{"compound": "pristine TiN (100) facet", "system": "surface Ti atom (bonded to 5 N, and to Cl of the adsorbate; 0.1 Å below the adsorbate-free surface's top heavy atom; one of 2 alike) beside intact adsorbed AlMeCl2, at a coverage of 0.86/nm²", "method": "PBEsol ΔSCF on r2SCAN+rVV10 geometries", "remark": "its lab check passed, but had no case like this; its calibration, in a metal, may not carry over", "Ti 2p3/2 core-level binding energy (CLBE, Fermi-level reference, aligned to one measured peak) [eV]": 454.81}
{"compound": "OH-terminated anatase TiO2(001) (4.7 terminal OH nm⁻²)", "system": "surface Ti atom (bonded to 4 O, and to O of the adsorbate; 1.5 Å below the adsorbate-free surface's top heavy atom) beside reacted butanal (turned into C4H9O2 (with OH from the slab, on Ti)), at a coverage of 0.78/nm²", "method": "PBEsol ΔSCF on r2SCAN+rVV10 geometries", "remark": "the real surface's full reconstruction is left out; its calibration, in a metal, may not carry over; other products may be lower; less sure for a transition metal in a compound", "binding energy Eb of the titanium 2p3/2 level with respect to the vacuum level of the surface without adsorbates (calibrated to one measured line) [eV]": 462.72}
{"compound": "bare C54-TiSi2(001)", "system": "surface Ti atom (bonded to 8 Si, and to Cl of the adsorbate; 0.1 Å above the adsorbate-free surface's top heavy atom; one of 2 alike) beside reacted MoCl5 (split into Cl3Mo (on Si and Ti) and 2 × Cl (on Ti)), coverage 0.64 per nm²", "method": "RPBE ΔSCF on r2SCAN+rVV10 geometries", "remark": "its lab check passed, but had no case like this; the thin slab distorts; the surface is metastable, as it has a lower form; may be in another magnetic state; its calibration, in a metal, may not carry over; other products may be lower", "Ti 2p3/2 core-level binding energy (CLBE, Fermi-level reference, aligned to one measured peak) [eV]": 454.13}